First-principles data

Formula & Space group & System & Method & Result \\
\hline
Ir₂Te₂Y₇ & #44 & (010) in-plane biaxial strain of +0.5% & r2SCAN & mean atomic volume 27.2 Å^3/atom \\
Fe₅Ge₇ & #107 & - & MACE-MPA-0 (machine-learned potential) & polycrystalline shear modulus in the Voigt-Reuss-Hill approximation 53.45 GPa; polycrystalline Young's modulus (Hill) 135.1 GPa; elastic modulus C11 171.2 GPa; elastic modulus C12 88.84 GPa; elastic modulus C13 51.95 GPa; elastic modulus C33 142.5 GPa \\